Calculated properties

PBEsol on HSE06 geometries predicts that a complex of a gallium vacancy and fluorine at the nitrogen position in hexagonal GaN (charge +2, spin 3/2, about Cs symmetry, nucleus: Ga with 4 N at 1.93 to 1.94 Å, 1.93 Å from the atom with the most spin) (remark: a state with opposed spins is lower; the ground state is unsure) has a CQ(⁶⁹Ga) of 6.03 MHz and a net unpaired spin inside the atomic Voronoi polyhedron of -0.001 electrons.
HSE06 predicts that the carbon interstitial in monoclinic Ga2O3 (net magnetization 1 μB (q = +1), 0 μB (q = 0), metastable geometry for q = +1) (remark: one charge is never the lowest (negative U); such barriers missed their lab check, and real ones can be far lower) has a classical electron-capture energy barrier from the crossing of the configuration-coordinate curves, initial charge +1 of 0.00 eV and a Marcus barrier for electron capture in charge state +1 of 0.00 eV.
B2GP-PLYP-D3(BJ)//ωB97X-D3(BJ) gives the Cl⁻ + BCl2(AsH3)⁺ ion-pair channel of gas-phase BCl3(AsH3) under electron impact (remark: not checked against measurements) a thermochemical threshold Eth(0 K) of 6.98 eV.
ωB97M-V//PBE0-D3(BJ) gives gaseous W(CO)5(SMe2) a ground-state spin multiplicity (2S+1) of 1.